Computed values

When Mg2CdTe3 [Cc] (temperature: 300, mass of: Cd, mass: 24.3) is calculated with Boltzmann equation in r2SCAN+rVV10, with Cd's mass set to 24.3, the orientation-averaged phonon thermal conductivity at 300 K from the Boltzmann transport equation using r²SCAN and a modified mass for one element is 8.86 W m-1 K-1, the largest principal value of the r2SCAN BTE lattice thermal conductivity tensor at 300 K with the mass of one element artificially altered is 9.31 W m-1 K-1, the minimum over directions of the lattice thermal conductivity κ_l at 300 K from r2SCAN Boltzmann transport with mass substitution on one element is 8.46 W m-1 K-1, the κ_lat anisotropy ratio (max/min) at 300 K from the r2SCAN phonon BTE with mass substitution on a single element is 1.10, the isotopically pure average lattice thermal conductivity at 300 K (r2SCAN, BTE, one element's mass changed) is 9.07 W m-1 K-1 and the mean fractional linewidth ⟨Γ/ω⟩ at T = 300 K from the phonon BTE (r2SCAN, one element assigned a different mass) is 1.33 %.
We ran Boltzmann equation in r2SCAN, with Cd's mass set to 24.3 on Mg2CdO3 [Cmc21] (temperature: 300, mass of: Cd, mass: 24.3) and found that its orientation-averaged phonon thermal conductivity at 300 K from the Boltzmann transport equation using r²SCAN and a modified mass for one element is 35.26 W m-1 K-1, its largest principal value of the r2SCAN BTE lattice thermal conductivity tensor at 300 K with the mass of one element artificially altered is 42.44 W m-1 K-1, its minimum over directions of the lattice thermal conductivity κ_l at 300 K from r2SCAN Boltzmann transport with mass substitution on one element is 29.94 W m-1 K-1, its κ_lat anisotropy ratio (max/min) at 300 K from the r2SCAN phonon BTE with mass substitution on a single element is 1.42, its isotopically pure average lattice thermal conductivity at 300 K (r2SCAN, BTE, one element's mass changed) is 36.62 W m-1 K-1 and its mean fractional linewidth ⟨Γ/ω⟩ at T = 300 K from the phonon BTE (r2SCAN, one element assigned a different mass) is 0.65 %.
When InAsO4 [P21/c] (temperature: 300, mass of: In, mass: 69.7) is calculated with Boltzmann equation in r2SCAN, with In's mass set to 69.7, the orientation-averaged phonon thermal conductivity at 300 K from the Boltzmann transport equation using r²SCAN and a modified mass for one element is 10.70 W m-1 K-1, the largest principal value of the r2SCAN BTE lattice thermal conductivity tensor at 300 K with the mass of one element artificially altered is 12.95 W m-1 K-1, the minimum over directions of the lattice thermal conductivity κ_l at 300 K from r2SCAN Boltzmann transport with mass substitution on one element is 9.07 W m-1 K-1, the κ_lat anisotropy ratio (max/min) at 300 K from the r2SCAN phonon BTE with mass substitution on a single element is 1.43, the isotopically pure average lattice thermal conductivity at 300 K (r2SCAN, BTE, one element's mass changed) is 10.71 W m-1 K-1 and the mean fractional linewidth ⟨Γ/ω⟩ at T = 300 K from the phonon BTE (r2SCAN, one element assigned a different mass) is 1.85 %.
We ran Boltzmann equation in r2SCAN+rVV10, with Cd's mass set to 200.6 on MgCdSeS [P3m1] (temperature: 300, mass of: Cd, mass: 200.6) and found that its orientation-averaged phonon thermal conductivity at 300 K from the Boltzmann transport equation using r²SCAN and a modified mass for one element is 7.81 W m-1 K-1, its largest principal value of the r2SCAN BTE lattice thermal conductivity tensor at 300 K with the mass of one element artificially altered is 8.84 W m-1 K-1, its minimum over directions of the lattice thermal conductivity κ_l at 300 K from r2SCAN Boltzmann transport with mass substitution on one element is 5.77 W m-1 K-1, its κ_lat anisotropy ratio (max/min) at 300 K from the r2SCAN phonon BTE with mass substitution on a single element is 1.53, its isotopically pure average lattice thermal conductivity at 300 K (r2SCAN, BTE, one element's mass changed) is 8.10 W m-1 K-1 and its mean fractional linewidth ⟨Γ/ω⟩ at T = 300 K from the phonon BTE (r2SCAN, one element assigned a different mass) is 1.66 %.
When Pt2InSe3 [P-3m1] (temperature: 300, mass of: Se, mass: 195.0) is calculated with Boltzmann equation in r2SCAN, with Se's mass set to 195 (remark: without scattering by electrons; metallic, and in good metals electrons carry most of the heat; the lattice part leaves out scattering by electrons, so may be too high), the orientation-averaged phonon thermal conductivity at 300 K from the Boltzmann transport equation using r²SCAN and a modified mass for one element is 1.58 W m-1 K-1, the largest principal value of the r2SCAN BTE lattice thermal conductivity tensor at 300 K with the mass of one element artificially altered is 2.01 W m-1 K-1, the minimum over directions of the lattice thermal conductivity κ_l at 300 K from r2SCAN Boltzmann transport with mass substitution on one element is 0.70 W m-1 K-1, the κ_lat anisotropy ratio (max/min) at 300 K from the r2SCAN phonon BTE with mass substitution on a single element is 2.86, the isotopically pure average lattice thermal conductivity at 300 K (r2SCAN, BTE, one element's mass changed) is 1.59 W m-1 K-1 and the κ_L along a at 300 K (BTE, r2SCAN, one element's mass modified) is 2.01 W m-1 K-1.
When gamma-GaSe (temperature: 300, mass of: Ga, mass: 27.0) is calculated with Boltzmann equation in r2SCAN+D4, with Ga's mass set to 27, the orientation-averaged phonon thermal conductivity at 300 K from the Boltzmann transport equation using r²SCAN and a modified mass for one element is 24.60 W m-1 K-1, the largest principal value of the r2SCAN BTE lattice thermal conductivity tensor at 300 K with the mass of one element artificially altered is 35.80 W m-1 K-1, the minimum over directions of the lattice thermal conductivity κ_l at 300 K from r2SCAN Boltzmann transport with mass substitution on one element is 2.19 W m-1 K-1, the κ_lat anisotropy ratio (max/min) at 300 K from the r2SCAN phonon BTE with mass substitution on a single element is 16.36, the isotopically pure average lattice thermal conductivity at 300 K (r2SCAN, BTE, one element's mass changed) is 27.83 W m-1 K-1 and the mean fractional linewidth ⟨Γ/ω⟩ at T = 300 K from the phonon BTE (r2SCAN, one element assigned a different mass) is 0.49 %.
When ThSiO4 [I41/amd] (temperature: 300, mass of: Si, mass: 72.6) is calculated with Boltzmann equation in r2SCAN, with Si's mass set to 72.6, the orientation-averaged phonon thermal conductivity at 300 K from the Boltzmann transport equation using r²SCAN and a modified mass for one element is 14.56 W m-1 K-1, the largest principal value of the r2SCAN BTE lattice thermal conductivity tensor at 300 K with the mass of one element artificially altered is 17.04 W m-1 K-1, the minimum over directions of the lattice thermal conductivity κ_l at 300 K from r2SCAN Boltzmann transport with mass substitution on one element is 13.32 W m-1 K-1, the κ_lat anisotropy ratio (max/min) at 300 K from the r2SCAN phonon BTE with mass substitution on a single element is 1.28, the isotopically pure average lattice thermal conductivity at 300 K (r2SCAN, BTE, one element's mass changed) is 14.59 W m-1 K-1 and the mean fractional linewidth ⟨Γ/ω⟩ at T = 300 K from the phonon BTE (r2SCAN, one element assigned a different mass) is 1.00 %.
When Sr6HfSe8 [Fm-3m] (temperature: 300, grain: 20, mass of: Se, mass: 35.0) is calculated with Boltzmann equation in r2SCAN, with Se's mass set to 35, the orientation-averaged phonon thermal conductivity at 300 K from the Boltzmann transport equation using r²SCAN and a modified mass for one element is 3.61 W m-1 K-1, the largest principal value of the r2SCAN BTE lattice thermal conductivity tensor at 300 K with the mass of one element artificially altered is 3.61 W m-1 K-1, the minimum over directions of the lattice thermal conductivity κ_l at 300 K from r2SCAN Boltzmann transport with mass substitution on one element is 3.61 W m-1 K-1, the κ_lat anisotropy ratio (max/min) at 300 K from the r2SCAN phonon BTE with mass substitution on a single element is 1.00, the isotopically pure average lattice thermal conductivity at 300 K (r2SCAN, BTE, one element's mass changed) is 3.64 W m-1 K-1 and the mean fractional linewidth ⟨Γ/ω⟩ at T = 300 K from the phonon BTE (r2SCAN, one element assigned a different mass) is 1.35 %.
We ran Boltzmann equation in r2SCAN+rVV10, with Hg's mass set to 112.4 on HgBeTe2 [I-42d] (temperature: 300, mass of: Hg, mass: 112.4) and found that its orientation-averaged phonon thermal conductivity at 300 K from the Boltzmann transport equation using r²SCAN and a modified mass for one element is 2.46 W m-1 K-1, its largest principal value of the r2SCAN BTE lattice thermal conductivity tensor at 300 K with the mass of one element artificially altered is 2.60 W m-1 K-1, its minimum over directions of the lattice thermal conductivity κ_l at 300 K from r2SCAN Boltzmann transport with mass substitution on one element is 2.20 W m-1 K-1, its κ_lat anisotropy ratio (max/min) at 300 K from the r2SCAN phonon BTE with mass substitution on a single element is 1.18, its isotopically pure average lattice thermal conductivity at 300 K (r2SCAN, BTE, one element's mass changed) is 2.48 W m-1 K-1 and its mean fractional linewidth ⟨Γ/ω⟩ at T = 300 K from the phonon BTE (r2SCAN, one element assigned a different mass) is 1.99 %.
We ran Boltzmann equation in r2SCAN, with Ga's mass set to 26 on MgGa2SiN4 [I-42m] (temperature: 300, grain: 20, mass of: Ga, mass: 26.0) and found that its orientation-averaged phonon thermal conductivity at 300 K from the Boltzmann transport equation using r²SCAN and a modified mass for one element is 111.91 W m-1 K-1, its largest principal value of the r2SCAN BTE lattice thermal conductivity tensor at 300 K with the mass of one element artificially altered is 113.56 W m-1 K-1, its minimum over directions of the lattice thermal conductivity κ_l at 300 K from r2SCAN Boltzmann transport with mass substitution on one element is 108.61 W m-1 K-1, its κ_lat anisotropy ratio (max/min) at 300 K from the r2SCAN phonon BTE with mass substitution on a single element is 1.05, its isotopically pure average lattice thermal conductivity at 300 K (r2SCAN, BTE, one element's mass changed) is 119.96 W m-1 K-1 and its mean fractional linewidth ⟨Γ/ω⟩ at T = 300 K from the phonon BTE (r2SCAN, one element assigned a different mass) is 0.27 %.
We ran Boltzmann equation in r2SCAN, with Ga's mass set to 27 on GaSiO3 [P-31m] (temperature: 300, mass of: Ga, mass: 27.0) and found that its orientation-averaged phonon thermal conductivity at 300 K from the Boltzmann transport equation using r²SCAN and a modified mass for one element is 37.32 W m-1 K-1, its largest principal value of the r2SCAN BTE lattice thermal conductivity tensor at 300 K with the mass of one element artificially altered is 40.14 W m-1 K-1, its minimum over directions of the lattice thermal conductivity κ_l at 300 K from r2SCAN Boltzmann transport with mass substitution on one element is 31.68 W m-1 K-1, its κ_lat anisotropy ratio (max/min) at 300 K from the r2SCAN phonon BTE with mass substitution on a single element is 1.27, its isotopically pure average lattice thermal conductivity at 300 K (r2SCAN, BTE, one element's mass changed) is 37.61 W m-1 K-1 and its mean fractional linewidth ⟨Γ/ω⟩ at T = 300 K from the phonon BTE (r2SCAN, one element assigned a different mass) is 0.88 %.